At the r2SCAN meta-GGA level, Cu$_4$In$_3$AlSe$_8$ (space group P1) (remark: signs depend on the cell's orientation) shows a piezoelectric coefficient d$_{21}$ of 0.1 pC/N, a piezoelectric coefficient d$_{22}$ of 0.0 pC/N, a piezoelectric coefficient d$_{23}$ of -0.1 pC/N, a piezoelectric coefficient d$_{24}$ of 0.0 pC/N, a piezoelectric coefficient d$_{25}$ of -2.5 pC/N and a piezoelectric coefficient d$_{26}$ of -2.6 pC/N. At the HSE06 with spin–orbit coupling level, conduction-band electrons in Sn(AsO$_4$)F (space group Pnma) shows a thermoelectric power at 600 K and a carrier density of 1e+18 cm⁻³ of -459 uV/K, a thermoelectric power at 600 K and a carrier density of 1e+19 cm⁻³ of -265 uV/K and a thermoelectric power at 600 K and a carrier density of 1e+20 cm⁻³ of -100 uV/K.